Simulation summary

| Compound | Case | Functional | Remark | Isotropic ⁹¹Zr hyperfine coupling a [MHz] |
|---|---|---|---|---|
| m-O2Zr | N_O center, charge 0, spin 1/2, on the O site with 3 Zr at a mean 2.09 Å, about C1 symmetry, nucleus: Zr with 6 O at 2.07 to 2.28 Å and 1 N at 2.12 Å, 2.12 Å from the atom with the most spin | DD-PBE0 on HSE06 geometries | this charge is never the stable one; the isotropic part is numerically unsure by about 3 MHz; the isotropic part lacks core polarization | 13.1 |